formula; space group; case; theory; remark; mh* (harmonic average over directions) [m_0]
Ba2LaTaO6; R-3; -0.75% uniaxial strain along [1-100]; rSCAN; doubtful; 1.639
Al3In2As3P2; No. 44; -; DFT (PBEsol); -; 0.203